r²SCAN-D4//ωB97X-D3(BJ) gives gaseous CF3COOH (name: trifluoroacetic acid) (remark: this method's mean absolute error is over its lab check's limit) a first vertical ionization energy of 11.50 eV.

ωB97M-V//ωB97X-D3(BJ) predicts that gaseous In(NMe2) (name: (dimethylamido)indium) (remark: not checked against measurements) has a first vertical ionization energy of 7.39 eV, an IP_ad of 6.85 eV and a vertical electron affinity of 0.04 eV.

r²SCAN-D4//ωB97X-D3(BJ) gives gaseous HfCp(NH2)3 (name: triamido(cyclopentadienyl)hafnium) (remark: not checked against measurements) a first vertical ionization energy of 7.94 eV and an IP_ad of 7.54 eV.

B2GP-PLYP-D3(BJ)//ωB97X-D3(BJ) gives gaseous BH2(CO) (name: carbonyldihydridoboron) (remark: not checked against measurements) a first vertical ionization energy of 8.80 eV, an IP_ad of 8.51 eV, a vertical electron affinity of 0.92 eV, an electron affinity E(optimized neutral) − E(optimized anion) of 1.07 eV and a vertical detachment energy of the anion of 1.17 eV.